compound & system & method & remark & result \\
\hline
SiH$_{3}$N(CH$_{3}$)$_{2}$(ads) on (Ni,Si)-terminated NiSi(111) with Cl preadsorbed at 6.9 nm⁻² & A = 1.16 nm² & rev-vdW-DF2 & this method missed its lab check on clean surfaces & chemisorption or physisorption energy (negative if bound) -0.74 eV \\
CH3 adsorbed on Al-terminated NiAl(100) & - & r2SCAN+rVV10//rev-vdW-DF2 & the same calculation in rev-vdW-DF2 missed its lab check & chemisorption or physisorption energy (negative if bound) -2.61 eV; ΔE$_{f}$ [CH$_{4}$(g)/H$_{2}$(g) reference] -0.27 eV \\
HNMe2 adsorbed on Si(111), with one OH on each top Si atom & adsorbed as the whole molecule, 0.87 per square nanometre & RPBE-D3//r2SCAN+rVV10 & not checked against measurements; an idealized termination & E$_{slab}$+ads − E$_{slab}$ − E$_{ads}$,free -0.84 eV \\
SiMe3Cl adsorbed on fluorinated α-Al2O3(0001), with 5.1 terminal F and 5.1 bridging F per nm² & adsorbed as the whole molecule, 0.73 per square nanometre & RPBE-D3//r2SCAN+rVV10 & not checked against measurements & E$_{slab}$+ads − E$_{slab}$ − E$_{ads}$,free -0.63 eV \\
atomic I adsorbed on Ru(0001) precovered with 1.3 PhEt per nm² & 1.59 nm² cell, PhEt: ethylbenzene & optB88-vdW//rev-vdW-DF2 & the same calculation in rev-vdW-DF2 missed its lab check on clean surfaces & chemisorption or physisorption energy (negative if bound) -3.47 eV \\
SiH3N(CH3)2 adsorbed on Si-terminated NiSi2(111) precovered with 8.7 Cl per nm² & 1.15 nm² cell & RPBE//rev-vdW-DF2 & the same calculation in rev-vdW-DF2 missed its lab check on clean surfaces; the surface itself rearranges & chemisorption or physisorption energy (negative if bound) 0.19 eV \\
CO$_{2}$ on the bare GaN(10$\bar{1}$0) surface & adsorbed as the whole molecule, 1.01 per square nanometre & ωB97M-V//r2SCAN+rVV10 & not checked against measurements & E$_{slab}$+ads − E$_{slab}$ − E$_{ads}$,free -1.89 eV \\
adsorbed CuCl on the Al/Cu-terminated (001) facet of the η2 phase of CuAl (lattice parameters a > c > b) & - & RPBE//rev-vdW-DF2 & the same calculation in rev-vdW-DF2 missed its lab check & chemisorption or physisorption energy (negative if bound) -2.84 eV; ΔE$_{f}$ (vs. Cu(s), HCl(g), H$_{2}$(g)) -1.21 eV \\
acetic acid adsorbed on GaAs(100)-(2×2), ending in As dimers with one H each & adsorbed as the whole molecule, 0.78 per square nanometre & ωB97M-V//r2SCAN+rVV10 & not checked against measurements & E$_{slab}$+ads − E$_{slab}$ − E$_{ads}$,free -0.61 eV \\
GaMe3 adsorbed on α-cristobalite SiO2(101) with 4.9 NH2 per nm² & adsorbed as the whole molecule, 0.61 per square nanometre & r2SCAN+rVV10 & not checked against measurements; the surface is metastable, as it has a lower form & E$_{slab}$+ads − E$_{slab}$ − E$_{ads}$,free -1.15 eV \\
CH$_{3}$CHO on Al/Ru-terminated RuAl(110) & - & optB88-vdW//rev-vdW-DF2 & the same calculation in rev-vdW-DF2 missed its lab check & chemisorption or physisorption energy (negative if bound) -1.47 eV; E$_{form}$ (ref. CH$_{4}$(g), H$_{2}$O(g), H$_{2}$(g)) 1.02 eV \\
CH$_{3}$OH adsorbed on Ir(211) with a precoverage of 9.1 CO nm⁻² & A = 1.09 nm² & RPBE//rev-vdW-DF2 & the same calculation in rev-vdW-DF2 missed its lab check on clean surfaces & chemisorption or physisorption energy (negative if bound) 0.52 eV; adsorption energy relative to that on the clean surface (positive = destabilized) 0.79 eV \\
MoBr$_{4}$ adsorbed on Mo(110) with a precoverage of 7.1 CH$_{3}$ nm⁻² & A = 1.12 nm² & optB88-vdW//rev-vdW-DF2 & the same calculation in rev-vdW-DF2 missed its lab check on clean surfaces & chemisorption or physisorption energy (negative if bound) -1.37 eV \\
SiCl$_{4}$ adsorbed on Si-terminated CoSi$_{2}$(111) precovered with 3.4 ethylcyclopentadienyl (EtCp) per nm² & A = 1.49 nm² & RPBE//rev-vdW-DF2 & the same calculation in rev-vdW-DF2 missed its lab check on clean surfaces; the layer has a lower arrangement that the search missed & chemisorption or physisorption energy (negative if bound) 0.25 eV \\
Al(CH3CH(CH2)CH3)2(EtCp) adsorbed on Al-terminated Ni2Al3(10-11) & - & RPBE//rev-vdW-DF2 & the same calculation in rev-vdW-DF2 missed its lab check; an adsorbate's ring lies on the surface, and has nearly left its metal & chemisorption or physisorption energy (negative if bound) -0.19 eV; ΔE$_{f}$ (vs. Al(s), CH$_{4}$(g), H$_{2}$(g)) 14.30 eV \\
Pt(CH2CHCH2)2 adsorbed on Si-terminated PtSi(011) (axes b < a < c) precovered with 3.8 CH3 per nm² & A = 1.58 nm² & RPBE//rev-vdW-DF2 & the same calculation in rev-vdW-DF2 missed its lab check on clean surfaces; the layer rearranges into a higher form than its reference, and a lower one may exist & chemisorption or physisorption energy (negative if bound) -0.29 eV; adsorption energy relative to that on the clean surface (positive = destabilized) 2.12 eV \\
chd adsorbed on Mo/Si-terminated tetragonal MoSi2(110) & chd: 1,3-cyclohexadiene & optB88-vdW//rev-vdW-DF2 & the same calculation in rev-vdW-DF2 missed its lab check & chemisorption or physisorption energy (negative if bound) -1.83 eV; ΔE$_{f}$ [CH$_{4}$(g)/H$_{2}$(g) reference] 4.67 eV \\
B$_{2}$H$_{6}$ on unpassivated, bare Cu(100) & adsorbed as the whole molecule, 0.99 per square nanometre & rev-vdW-DF2 & the same calculation in r2SCAN+rVV10 missed its lab check & E$_{slab}$+ads − E$_{slab}$ − E$_{ads}$,free -0.28 eV \\
ZyALD (CpZr(NMe2)3) on clean W(110) & adsorbed as the whole molecule, 0.88 per square nanometre & vdW-DF2 & the same calculation in r2SCAN+rVV10 missed its lab check; partly dissociated, with a bond stretched by over 18% & E$_{slab}$+ads − E$_{slab}$ − E$_{ads}$,free -0.83 eV \\
Ti(OiPr)4 adsorbed on chlorinated monoclinic HfO2(-111), with 2.3 terminal Cl and 6.9 bridging Cl per nm² & coverage 0.57 per nm², intact & ωB97M-V//r2SCAN+rVV10 & not checked against measurements & E$_{slab}$+ads − E$_{slab}$ − E$_{ads}$,free -1.13 eV \\
F$_{2}$ + bare rutile TiO$_{2}$(110) system & adsorbed as the whole molecule, 0.87 per square nanometre & RPBE-D3//r2SCAN+rVV10 & not checked against measurements; depends on the slab's thickness; at best metastable, as a reacted form is lower in r2SCAN+rVV10 & E$_{slab}$+ads − E$_{slab}$ − E$_{ads}$,free -0.13 eV \\
H$_{2}$ on unpassivated, bare Pd(111) & adsorbed as the whole molecule, 0.95 per square nanometre & vdW-DF2 & the same calculation in r2SCAN+rVV10 missed its lab check; at best metastable, as a reacted form is lower in r2SCAN+rVV10 & E$_{slab}$+ads − E$_{slab}$ − E$_{ads}$,free -0.07 eV \\
ZrCp(NMe2)3 adsorbed on bare bixbyite In2O3(111) & adsorbed as the whole molecule, 0.56 per square nanometre & RPBE-D3//r2SCAN+rVV10 & not checked against measurements & E$_{slab}$+ads − E$_{slab}$ − E$_{ads}$,free -2.02 eV \\
Si2H6 adsorbed on Ru/Si-terminated CsCl-type RuSi(110) precovered with 7.2 Cl per nm² & 0.97 nm² cell & rev-vdW-DF2 & this method missed its lab check on clean surfaces; the surface itself rearranges; the layer rearranges into a higher form than its reference, and a lower one may exist & chemisorption or physisorption energy (negative if bound) -1.81 eV \\